DFT results

We ran r2SCAN+rVV10//rev-vdW-DF2 on HfBr4 adsorbed on Hf/N-terminated HfN(100) (remark: the same calculation in rev-vdW-DF2 missed its lab check) and found that its adsorption energy (negative if bound) is -5.15 eV and its formation energy (against Hf(s), HBr(g) and H2(g)) is -11.01 eV. When HCHO adsorbed on Rh(111) precovered with 2.5 Me-amd per nm² (1.57 nm² cell, Me-amd: N,N'-dimethylacetamidinate) is calculated with r2SCAN+rVV10//rev-vdW-DF2 (remark: the same calculation in rev-vdW-DF2 missed its lab check on clean surfaces; the slab's lower magnetic state isn't used), the adsorption energy (negative if bound) is -1.48 eV. When SiH3Cl adsorbed on Si-terminated Mo3Si(110) precovered with 17.7 Mo per nm² (1.35 nm² cell) is calculated with RPBE//rev-vdW-DF2 (remark: the same calculation in rev-vdW-DF2 missed its lab check on clean surfaces; an adsorbed state may be short-lived; it may split as it lands), the adsorption energy (negative if bound) is -0.24 eV. When SiH3CH3 adsorbed on Si-terminated tetragonal MoSi2(112) precovered with 3.6 (Cp) per nm² (surface cell area 1.65 nm²) is calculated with optB88-vdW//rev-vdW-DF2 (remark: the same calculation in rev-vdW-DF2 missed its lab check on clean surfaces; the search may have missed a lower arrangement of the layer), the adsorption energy (negative if bound) is -0.41 eV. We ran rev-vdW-DF2 on Al(C2H5)3 adsorbed on Al-terminated RuAl(100) precovered with 2.5 (EtCp) per nm² (surface cell area 1.61 nm²) (remark: this method missed its lab check on clean surfaces) and found that its adsorption energy (negative if bound) is -0.78 eV. When AlFI2 adsorbed on Al-terminated NiAl(100) is calculated with r2SCAN+rVV10//rev-vdW-DF2 (remark: the same calculation in rev-vdW-DF2 missed its lab check), the adsorption energy (negative if bound) is -3.15 eV and the formation energy (against Al(s), HF(g), HI(g) and H2(g)) is -6.30 eV. We ran optB88-vdW//rev-vdW-DF2 on CH3 adsorbed on Si-terminated C54-TiSi2(111) precovered with 8.8 Br per nm² (1.36 nm² cell) (remark: the same calculation in rev-vdW-DF2 missed its lab check on clean surfaces; the surface itself rearranges; the layer rearranges into a lower form than its reference; the search may have missed a lower arrangement of the layer; may include a further rebuilding of the surface; the layer is metastable) and found that its adsorption energy (negative if bound) is -2.14 eV and its change in adsorption energy from the clean surface (positive if weaker) is -0.03 eV. We ran RPBE-D3//r2SCAN+rVV10 on Pt(MeCp)Me3 adsorbed on Ge(100)-(2×1), with one Cl on each dimer atom (coverage 0.78 per nm², intact) (remark: not checked against measurements) and found that its adsorption energy (negative if bound) is -0.48 eV. We ran ωB97M-V//r2SCAN+rVV10 on acetylacetone (enol) adsorbed on β-Si3N4(0001) with 6.0 Si-H and 6.0 NH per nm² (coverage 0.67 per nm², intact) (remark: not checked against measurements) and found that its adsorption energy (negative if bound) is -0.63 eV. When ZnEt2 adsorbed on GaAs(100)-(2×2), ending in As dimers with one H each (0.78 intact molecules per nm²) is calculated with ωB97M-V//r2SCAN+rVV10 (remark: not checked against measurements), the adsorption energy (negative if bound) is -0.76 eV. When Ni(EtCp)2 adsorbed on Ni/Si-terminated NiSi(111) precovered with 2.6 H per nm² (surface cell area 1.54 nm²) is calculated with RPBE//rev-vdW-DF2 (remark: the same calculation in rev-vdW-DF2 missed its lab check on clean surfaces), the adsorption energy (negative if bound) is -0.18 eV and the change in adsorption energy from the clean surface (positive if weaker) is 0.41 eV. We ran ωB97M-V//r2SCAN+rVV10 on SiH3(NMe2) adsorbed on bare zinc-blende ZnS(110) (0.82 intact molecules per nm²) (remark: the same calculation in r2SCAN+rVV10 missed its lab check) and found that its adsorption energy (negative if bound) is -1.08 eV.